Relaxed structures from a DFT study of these cases:
- H2 adsorbed on β-Si3N4(0001) with 6.0 OH and 6.0 NH per nm², carrying the product of O-H* + Mo(NMe2)4 → O-Mo(NMe2)3* + HNMe2
- the reaction Mo(NMe2)3* + H2 → MoH(NMe2)2* + HNMe2 on β-Si3N4(0001) with 6.0 OH and 6.0 NH per nm², carrying the product of O-H* + Mo(NMe2)4 → O-Mo(NMe2)3* + HNMe2

They can include metastable forms and reference structures, such as a clean host or a free molecule. Learned potentials proposed many of the starting structures, and made any amorphous part.

A slab (C6H53MoN63O9Si45), relaxed in r2SCAN+rVV10 with the first 60 atoms held:
177
Lattice="13.1581 0 0 -6.5791 11.3953 0 0 0 30" pbc="T T F"
H 10.907 0.976 6
H 6.859 1.361 6
H 1.971 1.461 6
H 4.328 4.775 6
H 0.28 5.159 6
H 8.55 5.26 6
H -2.251 8.573 6
H 6.859 8.958 6
H 1.971 9.058 6
H 4.546 1.866 6.36
H -0.657 2.727 6.36
H 9.269 3.005 6.359
H -2.033 5.664 6.36
H 5.922 6.525 6.36
H 2.689 6.803 6.359
H 4.546 9.463 6.36
H -0.657 10.323 6.36
H -3.89 10.602 6.359
N 8.772 0 7.197
Si 10.487 0.212 7.197
Si 7.731 1.379 7.197
Si 1.52 2.207 7.197
N -0.203 2.392 7.197
N 4.609 2.426 7.197
N 8.752 2.779 7.197
N 2.193 3.798 7.197
Si 3.908 4.011 7.197
Si 1.152 5.177 7.197
Si 8.099 6.006 7.197
N -1.97 6.225 7.197
N 6.376 6.191 7.197
N 2.173 6.577 7.197
N -4.386 7.597 7.197
Si -2.672 7.809 7.197
Si 7.731 8.975 7.197
Si 1.52 9.804 7.197
N -0.203 9.989 7.197
N 4.609 10.023 7.197
N -4.406 10.375 7.197
N 4.386 0 8.649
N 10.985 1.02 8.649
N 1.97 1.372 8.649
N 6.783 1.406 8.649
Si 5.059 1.591 8.649
Si -1.152 2.42 8.649
Si 9.251 3.586 8.649
N -2.193 3.799 8.649
N 4.406 4.818 8.649
N 0.203 5.205 8.649
N 8.549 5.171 8.649
Si -1.52 5.389 8.649
Si 5.427 6.218 8.649
Si 2.672 7.384 8.649
N 4.386 7.597 8.649
N -2.173 8.617 8.649
N 1.97 8.969 8.649
N 6.782 9.003 8.649
Si 5.059 9.188 8.649
Si -1.152 10.017 8.649
Si -3.908 11.183 8.649
Si 10.487 0.201 10.099
Si 7.738 1.39 10.097
Si 1.509 2.212 10.096
N -0.218 2.394 10.101
N 4.616 2.411 10.099
N 8.76 2.791 10.097
N 2.194 3.803 10.12
Si 3.914 3.999 10.099
Si 1.16 5.191 10.1
Si 8.084 6.006 10.098
N -1.965 6.204 10.102
N 6.359 6.198 10.099
N 2.189 6.589 10.098
N -4.385 7.595 10.12
Si -2.665 7.792 10.097
Si 7.74 8.986 10.099
Si 1.503 9.804 10.097
N -0.223 9.991 10.1
N 4.617 10.01 10.101
N -4.393 10.388 10.1
N 2.187 11.392 10.116
N 10.964 1.008 11.546
N 1.98 1.393 11.54
N 6.797 1.43 11.549
N 8.516 5.17 11.55
N 1.938 8.966 11.547
Si 5.076 1.587 11.561
Si -1.163 2.397 11.567
Si 9.245 3.601 11.559
N 4.422 4.794 11.551
N 0.221 5.228 11.553
Si -1.499 5.376 11.565
Si 5.414 6.21 11.561
Si 2.67 7.401 11.561
N -2.164 8.588 11.55
N 6.803 9.021 11.554
Si 5.081 9.196 11.569
Si -1.167 9.998 11.561
Si -3.911 11.208 11.558
N 10.962 3.793 11.656
N 4.389 7.604 11.663
N -2.19 11.393 11.663
N -0.141 2.389 12.926
Si 10.471 0.235 13.019
Si 7.729 1.356 13.013
Si 1.538 2.218 13.011
N 4.572 2.443 12.973
N 8.757 2.733 12.972
Si 3.896 4.022 13.019
Si 1.148 5.149 13.024
Si 8.115 6.015 13.014
N -2.013 6.236 12.971
N 6.411 6.227 12.971
N 2.188 6.524 12.962
Si -2.689 7.813 13.015
Si 7.735 8.963 13.017
Si 1.533 9.808 13.009
N -0.173 10.009 12.97
N 4.572 10.061 12.961
N -4.4 10.338 12.969
N -4.387 7.596 13.142
N 2.181 11.387 13.141
N 2.202 3.799 13.16
H 4.089 1.822 13.622
H 9.548 2.615 13.606
H -2.475 5.611 13.631
H 2.96 6.43 13.621
H 6.104 6.946 13.626
H -3.625 10.243 13.626
H -0.473 10.734 13.622
H 4.209 9.433 13.673
H -0.63 2.53 13.803
H 1.86 0.432 14.214
H 6.009 1.958 14.219
H 8.467 4.216 14.19
H 5.284 5.208 14.216
H -0.552 5.811 14.207
H 1.862 8.014 14.211
H -1.314 9.001 14.224
O 10.927 1.121 14.286
O 6.745 1.329 14.319
O 2.06 1.378 14.315
O 4.372 4.888 14.321
O 0.189 5.196 14.341
O 8.627 5.169 14.315
O -2.227 8.681 14.32
O 2.028 8.967 14.321
O 6.794 8.911 14.352
H 6.238 9.686 14.519
H 4.867 8.655 16.042
H -1.584 4.488 16.078
H 3.544 9.82 16.057
Mo 11.103 0.902 16.225
H 0.625 3.539 16.157
H 8.247 0.177 16.329
H 0.841 1.843 16.622
C 4.47 9.531 16.571
N 5.433 10.633 16.588
N -1.144 2.509 16.678
H 10.179 3.555 16.667
C 0.281 2.75 16.836
C -1.915 3.746 16.812
H 7.145 9.451 16.902
C 6.626 10.308 17.347
C 8.38 0.479 17.37
H -5.854 11.161 17.352
N 9.723 0.986 17.58
H 7.631 1.251 17.587
H 4.202 9.22 17.589
H -1.78 4.183 17.81
H 0.499 3.074 17.863
H 1.589 11.013 18.02
H 6.378 10.05 18.386
C 9.951 1.377 18.963
H 10.96 1.769 19.086
H 9.236 2.154 19.266
H 9.824 0.529 19.649

A slab (C6H55MoN63O9Si45), relaxed in r2SCAN+rVV10 with the first 60 atoms held:
179
Lattice="13.1581 0 0 -6.5791 11.3953 0 0 0 30" pbc="T T F"
H 10.907 0.976 6
H 6.859 1.361 6
H 1.971 1.461 6
H 4.328 4.775 6
H 0.28 5.159 6
H 8.55 5.26 6
H -2.251 8.573 6
H 6.859 8.958 6
H 1.971 9.058 6
H 4.546 1.866 6.36
H -0.657 2.727 6.36
H 9.269 3.005 6.359
H -2.033 5.664 6.36
H 5.922 6.525 6.36
H 2.689 6.803 6.359
H 4.546 9.463 6.36
H -0.657 10.323 6.36
H -3.89 10.602 6.359
N 8.772 0 7.197
Si 10.487 0.212 7.197
Si 7.731 1.379 7.197
Si 1.52 2.207 7.197
N -0.203 2.392 7.197
N 4.609 2.426 7.197
N 8.752 2.779 7.197
N 2.193 3.798 7.197
Si 3.908 4.011 7.197
Si 1.152 5.177 7.197
Si 8.099 6.006 7.197
N -1.97 6.225 7.197
N 6.376 6.191 7.197
N 2.173 6.577 7.197
N -4.386 7.597 7.197
Si -2.672 7.809 7.197
Si 7.731 8.975 7.197
Si 1.52 9.804 7.197
N -0.203 9.989 7.197
N 4.609 10.023 7.197
N -4.406 10.375 7.197
N 4.386 0 8.649
N 10.985 1.02 8.649
N 1.97 1.372 8.649
N 6.783 1.406 8.649
Si 5.059 1.591 8.649
Si -1.152 2.42 8.649
Si 9.251 3.586 8.649
N -2.193 3.799 8.649
N 4.406 4.818 8.649
N 0.203 5.205 8.649
N 8.549 5.171 8.649
Si -1.52 5.389 8.649
Si 5.427 6.218 8.649
Si 2.672 7.384 8.649
N 4.386 7.597 8.649
N -2.173 8.617 8.649
N 1.97 8.969 8.649
N 6.782 9.003 8.649
Si 5.059 9.188 8.649
Si -1.152 10.017 8.649
Si -3.908 11.183 8.649
Si 10.487 0.201 10.1
Si 7.738 1.389 10.097
Si 1.508 2.212 10.096
N -0.219 2.394 10.101
N 4.616 2.411 10.099
N 8.761 2.791 10.097
N 2.194 3.802 10.121
Si 3.914 3.999 10.098
Si 1.16 5.191 10.1
Si 8.084 6.006 10.098
N -1.965 6.204 10.102
N 6.359 6.198 10.099
N 2.189 6.589 10.098
N -4.385 7.595 10.121
Si -2.664 7.792 10.097
Si 7.741 8.986 10.098
Si 1.503 9.804 10.097
N -0.223 9.991 10.1
N 4.616 10.009 10.1
N -4.393 10.388 10.1
N 2.188 11.392 10.117
N 10.965 1.007 11.548
N 1.98 1.393 11.539
N 6.797 1.429 11.548
N 8.517 5.17 11.55
N 1.938 8.966 11.547
Si 5.077 1.587 11.561
Si -1.162 2.396 11.568
Si 9.245 3.6 11.56
N 4.422 4.794 11.55
N 0.221 5.228 11.553
Si -1.499 5.375 11.566
Si 5.414 6.209 11.561
Si 2.67 7.401 11.561
N -2.164 8.587 11.551
N 6.802 9.022 11.552
Si 5.081 9.195 11.569
Si -1.167 9.998 11.562
Si -3.911 11.208 11.557
N 10.962 3.793 11.657
N 4.389 7.604 11.664
N -2.19 11.393 11.662
N -0.14 2.388 12.927
Si 10.471 0.236 13.023
Si 7.729 1.355 13.013
Si 1.54 2.218 13.01
N 4.573 2.443 12.973
N 8.756 2.733 12.972
Si 3.897 4.022 13.019
Si 1.149 5.149 13.024
Si 8.114 6.014 13.014
N -2.014 6.236 12.972
N 6.41 6.226 12.97
N 2.19 6.523 12.962
Si -2.69 7.814 13.016
Si 7.736 8.962 13.014
Si 1.532 9.808 13.009
N -0.174 10.009 12.971
N 4.572 10.059 12.964
N -4.399 10.337 12.967
N 8.771 7.595 13.143
N 2.182 11.387 13.141
N 2.202 3.799 13.16
H 4.089 1.823 13.622
H 9.545 2.617 13.61
H -2.476 5.612 13.633
H 2.964 6.427 13.619
H 6.104 6.944 13.626
H -3.625 10.242 13.624
H -0.474 10.734 13.622
H 4.186 9.429 13.664
H -0.629 2.536 13.803
H 1.865 0.43 14.212
H 6.006 1.956 14.214
H 8.463 4.217 14.198
H 5.284 5.206 14.22
H -0.554 5.811 14.203
H 1.867 8.012 14.208
H -1.321 9.004 14.23
O 10.928 1.12 14.29
O 6.742 1.327 14.316
O 2.067 1.376 14.311
O 4.371 4.888 14.321
O 0.189 5.198 14.339
O 8.627 5.171 14.316
O -2.234 8.683 14.322
O 6.79 8.914 14.345
O 2.032 8.966 14.319
H 6.203 9.675 14.466
H 0.643 3.487 16.078
H -1.55 4.487 16.082
H 4.893 8.669 16.05
H 3.557 9.82 16.081
Mo 11.108 0.906 16.232
H 8.292 0.108 16.263
H 0.853 1.811 16.612
C 4.485 9.533 16.592
N 5.435 10.644 16.628
N -1.124 2.506 16.69
H 10.219 3.586 16.739
C 0.309 2.733 16.8
C -1.866 3.759 16.837
H 7.167 9.477 16.88
C 8.37 0.463 17.293
H 7.585 1.216 17.44
C 6.641 10.31 17.361
H -5.85 11.171 17.387
N 9.684 1.03 17.537
H 4.218 9.202 17.604
H 0.559 3.102 17.804
H -1.678 4.204 17.823
H 1.582 11.02 17.973
H 6.41 10.013 18.393
C 9.83 1.476 18.914
H 10.805 1.936 19.066
H 9.053 2.211 19.164
H 9.731 0.641 19.622
H 0.001 1.149 19.552
H 0.191 1.244 20.263

A slab (C6H55MoN63O9Si45), relaxed in r2SCAN+rVV10 with the first 60 atoms held:
179
Lattice="13.1581 0 0 -6.5791 11.3953 0 0 0 30" pbc="T T F"
H 10.907 0.976 6
H 6.859 1.361 6
H 1.971 1.461 6
H 4.328 4.775 6
H 0.28 5.159 6
H 8.55 5.26 6
H -2.251 8.573 6
H 6.859 8.958 6
H 1.971 9.058 6
H 4.546 1.866 6.36
H -0.657 2.727 6.36
H 9.269 3.005 6.359
H -2.033 5.664 6.36
H 5.922 6.525 6.36
H 2.689 6.803 6.359
H 4.546 9.463 6.36
H -0.657 10.323 6.36
H -3.89 10.602 6.359
N 8.772 0 7.197
Si 10.487 0.212 7.197
Si 7.731 1.379 7.197
Si 1.52 2.207 7.197
N -0.203 2.392 7.197
N 4.609 2.426 7.197
N 8.752 2.779 7.197
N 2.193 3.798 7.197
Si 3.908 4.011 7.197
Si 1.152 5.177 7.197
Si 8.099 6.006 7.197
N -1.97 6.225 7.197
N 6.376 6.191 7.197
N 2.173 6.577 7.197
N -4.386 7.597 7.197
Si -2.672 7.809 7.197
Si 7.731 8.975 7.197
Si 1.52 9.804 7.197
N -0.203 9.989 7.197
N 4.609 10.023 7.197
N -4.406 10.375 7.197
N 4.386 0 8.649
N 10.985 1.02 8.649
N 1.97 1.372 8.649
N 6.783 1.406 8.649
Si 5.059 1.591 8.649
Si -1.152 2.42 8.649
Si 9.251 3.586 8.649
N -2.193 3.799 8.649
N 4.406 4.818 8.649
N 0.203 5.205 8.649
N 8.549 5.171 8.649
Si -1.52 5.389 8.649
Si 5.427 6.218 8.649
Si 2.672 7.384 8.649
N 4.386 7.597 8.649
N -2.173 8.617 8.649
N 1.97 8.969 8.649
N 6.782 9.003 8.649
Si 5.059 9.188 8.649
Si -1.152 10.017 8.649
Si -3.908 11.183 8.649
Si 10.487 0.201 10.101
Si 7.739 1.39 10.097
Si 1.508 2.212 10.097
N -0.219 2.393 10.102
N 4.617 2.411 10.098
N 8.761 2.791 10.097
N 2.194 3.802 10.119
Si 3.914 3.999 10.099
Si 1.16 5.19 10.1
Si 8.084 6.006 10.098
N -1.965 6.204 10.102
N 6.359 6.198 10.099
N 2.189 6.588 10.098
N -4.386 7.596 10.122
Si -2.665 7.792 10.097
Si 7.741 8.987 10.098
Si 1.503 9.804 10.096
N -0.222 9.991 10.099
N 4.615 10.009 10.101
N -4.393 10.388 10.099
N 2.188 11.393 10.117
N 1.98 1.393 11.54
N 6.798 1.429 11.548
N -2.164 8.587 11.55
N 1.938 8.966 11.546
N 10.967 1.004 11.551
Si 5.077 1.588 11.56
Si -1.162 2.395 11.569
Si 9.246 3.6 11.56
N 4.422 4.794 11.551
N 0.221 5.227 11.552
N 8.517 5.171 11.551
Si -1.499 5.375 11.565
Si 5.415 6.209 11.562
Si 2.669 7.4 11.56
N 6.802 9.024 11.552
Si 5.08 9.194 11.568
Si -1.168 9.999 11.56
Si -3.91 11.209 11.558
N 10.962 3.793 11.657
N 4.389 7.603 11.664
N -2.19 11.394 11.66
N -0.142 2.385 12.93
Si 10.471 0.235 13.027
Si 7.73 1.354 13.012
Si 1.538 2.217 13.012
N 4.572 2.442 12.972
N 8.758 2.731 12.972
Si 3.896 4.022 13.018
Si 1.148 5.148 13.023
Si 8.115 6.014 13.016
N -2.013 6.237 12.971
N 6.411 6.227 12.97
N 2.189 6.522 12.96
Si -2.688 7.814 13.016
Si 7.738 8.961 13.013
Si 1.529 9.808 13.007
N -0.176 10.011 12.969
N 4.571 10.054 12.971
N -4.396 10.335 12.964
N -4.386 7.595 13.148
N 2.182 11.384 13.14
N 2.201 3.798 13.158
H 4.089 1.821 13.622
H 9.548 2.614 13.609
H -2.474 5.613 13.633
H 2.962 6.428 13.619
H 6.106 6.946 13.625
H 4.147 9.422 13.648
H -3.626 10.248 13.627
H -0.474 10.737 13.62
H -0.633 2.517 13.808
H 1.851 0.436 14.233
H 6.005 1.955 14.211
H 8.465 4.216 14.198
H 5.282 5.206 14.221
H -0.552 5.815 14.201
H 1.861 8.009 14.204
H -1.313 9.007 14.222
O 10.924 1.115 14.297
O 6.741 1.326 14.314
O 2.063 1.381 14.317
O 4.369 4.887 14.321
O 0.19 5.202 14.339
O 8.628 5.169 14.317
O -2.226 8.686 14.318
O 6.779 8.929 14.336
O 2.028 8.962 14.315
H 6.129 9.649 14.355
H -1.57 4.519 15.995
H 4.833 8.762 15.986
H 0.61 3.525 16.138
H 3.491 9.906 16.055
H 8.207 0.17 16.333
Mo 11.041 0.952 16.253
H 0.777 1.832 16.637
H 10.169 3.66 16.64
C 4.41 9.59 16.57
N -1.189 2.556 16.674
N 5.351 10.701 16.693
C 0.244 2.76 16.831
C -1.918 3.822 16.764
H 7.108 9.572 16.914
C 8.285 0.598 17.334
H 7.514 1.375 17.416
C 6.54 10.347 17.442
N 9.608 1.154 17.546
H 4.118 9.195 17.551
H -5.983 11.224 17.562
H -1.751 4.297 17.739
H 0.47 3.098 17.852
H 1.474 11.213 18.074
H 6.283 9.959 18.437
C 9.743 1.724 18.878
H 10.758 2.084 19.041
H 9.049 2.565 19.01
H 9.509 0.987 19.657
H 4.07 10.315 19.755
H 4.063 9.856 20.339

A slab (C6H53MoN63O9Si45), relaxed in r2SCAN+rVV10 with the first 60 atoms held:
177
Lattice="13.1581 0 0 -6.5791 11.3953 0 0 0 30" pbc="T T F"
H 10.907 0.976 6
H 6.859 1.361 6
H 1.971 1.461 6
H 4.328 4.775 6
H 0.28 5.159 6
H 8.55 5.26 6
H -2.251 8.573 6
H 6.859 8.958 6
H 1.971 9.058 6
H 4.546 1.866 6.36
H -0.657 2.727 6.36
H 9.269 3.005 6.359
H -2.033 5.664 6.36
H 5.922 6.525 6.36
H 2.689 6.803 6.359
H 4.546 9.463 6.36
H -0.657 10.323 6.36
H -3.89 10.602 6.359
N 8.772 0 7.197
Si 10.487 0.212 7.197
Si 7.731 1.379 7.197
Si 1.52 2.207 7.197
N -0.203 2.392 7.197
N 4.609 2.426 7.197
N 8.752 2.779 7.197
N 2.193 3.798 7.197
Si 3.908 4.011 7.197
Si 1.152 5.177 7.197
Si 8.099 6.006 7.197
N -1.97 6.225 7.197
N 6.376 6.191 7.197
N 2.173 6.577 7.197
N -4.386 7.597 7.197
Si -2.672 7.809 7.197
Si 7.731 8.975 7.197
Si 1.52 9.804 7.197
N -0.203 9.989 7.197
N 4.609 10.023 7.197
N -4.406 10.375 7.197
N 4.386 0 8.649
N 10.985 1.02 8.649
N 1.97 1.372 8.649
N 6.783 1.406 8.649
Si 5.059 1.591 8.649
Si -1.152 2.42 8.649
Si 9.251 3.586 8.649
N -2.193 3.799 8.649
N 4.406 4.818 8.649
N 0.203 5.205 8.649
N 8.549 5.171 8.649
Si -1.52 5.389 8.649
Si 5.427 6.218 8.649
Si 2.672 7.384 8.649
N 4.386 7.597 8.649
N -2.173 8.617 8.649
N 1.97 8.969 8.649
N 6.782 9.003 8.649
Si 5.059 9.188 8.649
Si -1.152 10.017 8.649
Si -3.908 11.183 8.649
Si 10.487 0.201 10.099
Si 7.738 1.389 10.097
Si 1.508 2.212 10.096
N -0.218 2.394 10.101
N 4.616 2.411 10.099
N 8.76 2.791 10.097
N 2.194 3.803 10.121
Si 3.914 3.999 10.099
Si 1.16 5.191 10.1
Si 8.084 6.007 10.098
N -1.965 6.204 10.102
N 6.359 6.198 10.099
N 2.189 6.589 10.098
N -4.385 7.595 10.12
Si -2.664 7.792 10.097
Si 7.74 8.986 10.099
Si 1.503 9.804 10.097
N -0.223 9.991 10.099
N 4.617 10.01 10.101
N -4.393 10.388 10.1
N 2.188 11.392 10.116
N 10.964 1.008 11.545
N 1.979 1.393 11.539
N 6.797 1.429 11.548
N 8.517 5.171 11.55
N -2.164 8.588 11.55
N 1.938 8.966 11.547
Si 5.076 1.588 11.561
Si -1.162 2.396 11.567
Si 9.245 3.601 11.559
N 4.422 4.795 11.551
N 0.221 5.228 11.553
Si -1.499 5.375 11.565
Si 5.414 6.21 11.561
Si 2.67 7.401 11.562
N 6.803 9.021 11.554
Si 5.081 9.196 11.57
Si -1.166 9.999 11.561
Si -3.911 11.208 11.558
N 10.962 3.793 11.656
N 4.39 7.604 11.664
N -2.19 11.393 11.662
N -0.141 2.389 12.927
Si 10.47 0.236 13.019
Si 7.728 1.356 13.012
Si 1.539 2.219 13.01
N 4.573 2.443 12.973
N 8.756 2.734 12.972
Si 3.896 4.023 13.019
Si 1.148 5.15 13.024
Si 8.115 6.016 13.014
N -2.014 6.235 12.971
N 6.411 6.226 12.971
N 2.189 6.524 12.962
Si -2.688 7.813 13.015
Si 7.735 8.963 13.017
Si 1.533 9.809 13.009
N -0.174 10.011 12.97
N 4.572 10.062 12.961
N -4.399 10.339 12.969
N -4.386 7.596 13.142
N 2.181 11.388 13.14
N 2.202 3.799 13.161
H 4.088 1.823 13.622
H 9.547 2.615 13.607
H -2.478 5.611 13.631
H 2.961 6.43 13.621
H 6.103 6.942 13.628
H -3.623 10.242 13.625
H -0.473 10.736 13.621
H 4.211 9.435 13.675
H -0.628 2.545 13.803
H 1.865 0.43 14.208
H 6.006 1.957 14.215
H 8.466 4.218 14.195
H 5.285 5.205 14.22
H -0.557 5.808 14.202
H 1.862 8.014 14.21
H -1.312 9.005 14.219
O 10.925 1.124 14.285
O 6.743 1.329 14.318
O 2.064 1.376 14.312
O 4.371 4.888 14.322
O 0.187 5.196 14.34
O 8.629 5.171 14.316
O -2.224 8.682 14.318
O 2.028 8.967 14.32
O 6.796 8.912 14.354
H 6.245 9.689 14.527
H 0.625 3.542 16.149
H -1.583 4.492 16.104
H 4.88 8.654 16.053
H 3.551 9.814 16.056
Mo 11.104 0.906 16.224
H 8.25 0.181 16.311
H 0.845 1.836 16.573
C 4.476 9.531 16.576
N 5.434 10.637 16.592
N -1.136 2.508 16.685
H 10.193 3.566 16.736
C 0.293 2.74 16.819
C -1.895 3.749 16.846
H 7.154 9.468 16.914
C 8.376 0.483 17.352
C 6.625 10.32 17.356
H -5.861 11.178 17.367
N 9.718 0.988 17.571
H 7.627 1.259 17.561
H 4.203 9.223 17.594
H 0.535 3.042 17.848
H -1.722 4.182 17.84
H 1.577 11.02 18.001
H 6.374 10.058 18.394
C 9.941 1.366 18.958
H 10.953 1.75 19.09
H 9.23 2.143 19.268
H 9.807 0.51 19.633

A slab (C4H48MoN62O9Si45), relaxed in r2SCAN+rVV10 with the first 60 atoms held:
169
Lattice="13.1581 0 0 -6.5791 11.3953 0 0 0 30" pbc="T T F"
H 10.907 0.976 6
H 6.859 1.361 6
H 1.971 1.461 6
H 4.328 4.775 6
H 0.28 5.159 6
H 8.55 5.26 6
H -2.251 8.573 6
H 6.859 8.958 6
H 1.971 9.058 6
H 4.546 1.866 6.36
H -0.657 2.727 6.36
H 9.269 3.005 6.359
H -2.033 5.664 6.36
H 5.922 6.525 6.36
H 2.689 6.803 6.359
H 4.546 9.463 6.36
H -0.657 10.323 6.36
H -3.89 10.602 6.359
N 8.772 0 7.197
Si 10.487 0.212 7.197
Si 7.731 1.379 7.197
Si 1.52 2.207 7.197
N -0.203 2.392 7.197
N 4.609 2.426 7.197
N 8.752 2.779 7.197
N 2.193 3.798 7.197
Si 3.908 4.011 7.197
Si 1.152 5.177 7.197
Si 8.099 6.006 7.197
N -1.97 6.225 7.197
N 6.376 6.191 7.197
N 2.173 6.577 7.197
N -4.386 7.597 7.197
Si -2.672 7.809 7.197
Si 7.731 8.975 7.197
Si 1.52 9.804 7.197
N -0.203 9.989 7.197
N 4.609 10.023 7.197
N -4.406 10.375 7.197
N 4.386 0 8.649
N 10.985 1.02 8.649
N 1.97 1.372 8.649
N 6.783 1.406 8.649
Si 5.059 1.591 8.649
Si -1.152 2.42 8.649
Si 9.251 3.586 8.649
N -2.193 3.799 8.649
N 4.406 4.818 8.649
N 0.203 5.205 8.649
N 8.549 5.171 8.649
Si -1.52 5.389 8.649
Si 5.427 6.218 8.649
Si 2.672 7.384 8.649
N 4.386 7.597 8.649
N -2.173 8.617 8.649
N 1.97 8.969 8.649
N 6.782 9.003 8.649
Si 5.059 9.188 8.649
Si -1.152 10.017 8.649
Si -3.908 11.183 8.649
Si 10.488 0.201 10.103
Si 7.74 1.39 10.094
Si 1.508 2.211 10.095
N -0.219 2.393 10.1
N 4.614 2.411 10.097
N 8.761 2.791 10.096
N 2.194 3.802 10.12
Si 3.914 3.999 10.099
Si 1.16 5.191 10.1
Si 8.084 6.007 10.099
N -1.966 6.203 10.102
N 6.359 6.199 10.1
N 2.19 6.589 10.099
N -4.386 7.596 10.122
Si -2.665 7.792 10.098
Si 7.739 8.987 10.099
Si 1.505 9.805 10.096
N -0.221 9.99 10.099
N 4.616 10.009 10.103
N -4.392 10.387 10.099
N 2.189 11.393 10.117
N 1.979 1.388 11.536
N 6.796 1.427 11.542
N 1.942 8.968 11.546
N 10.97 1.003 11.554
Si 5.076 1.585 11.556
Si -1.162 2.394 11.568
Si 9.245 3.601 11.559
N 4.423 4.796 11.55
N 0.221 5.227 11.552
N 8.519 5.172 11.551
Si -1.5 5.373 11.564
Si 5.416 6.211 11.564
Si 2.67 7.4 11.562
N -2.161 8.585 11.551
N 6.801 9.027 11.554
Si 5.079 9.199 11.574
Si -1.164 9.995 11.561
Si -3.909 11.203 11.557
N 10.963 3.791 11.657
N 4.389 7.606 11.668
N -2.188 11.39 11.661
N -0.138 2.387 12.927
Si 10.478 0.248 13.043
Si 7.729 1.355 13.004
Si 1.543 2.215 13.005
N 4.572 2.44 12.97
N 8.75 2.736 12.969
Si 3.899 4.022 13.018
Si 1.149 5.146 13.021
Si 8.116 6.013 13.018
N -2.014 6.231 12.973
N 6.412 6.224 12.972
N 2.188 6.521 12.962
Si -2.686 7.81 13.018
Si 7.735 8.958 13.019
Si 1.538 9.811 13.008
N -0.17 10.008 12.971
N 4.574 10.061 12.982
N -4.392 10.329 12.966
N 2.184 11.39 13.143
N 2.204 3.796 13.158
N -4.385 7.594 13.151
H 4.07 1.82 13.609
H 9.542 2.612 13.604
H -2.481 5.606 13.63
H 2.96 6.427 13.621
H 6.111 6.944 13.629
H 4.125 9.434 13.649
H -3.617 10.233 13.621
H -0.47 10.738 13.616
H -0.626 2.598 13.789
H 5.971 1.946 14.146
H 1.889 0.423 14.198
H 8.472 4.212 14.198
H 5.282 5.208 14.225
H -0.565 5.785 14.194
H 1.882 8.015 14.206
H -1.304 9 14.214
O 10.9 1.162 14.299
O 6.718 1.333 14.291
O 2.084 1.371 14.299
O 4.371 4.883 14.322
O 0.186 5.182 14.335
O 8.63 5.166 14.319
O -2.216 8.678 14.319
O 6.765 8.921 14.331
O 2.052 8.967 14.312
H 6.063 9.59 14.297
H 0.637 3.212 15.925
H 1.071 11.218 16.047
H 0.284 1.498 16.226
Mo 10.797 1.328 16.271
H 2.722 10.635 16.312
H -1.045 4.885 16.474
H 7.129 2.197 16.578
C 0.132 2.517 16.601
N -1.298 2.816 16.688
C 1.935 11.294 16.71
N 8.998 1.278 16.78
H 10.497 4.36 17.017
C -1.591 4.172 17.1
C 8.013 2.239 17.221
H 8.438 3.242 17.188
H 11.364 0.368 17.575
H 0.599 2.572 17.59
H 1.678 10.922 17.707
H -1.282 4.329 18.14
H 7.703 2.02 18.25
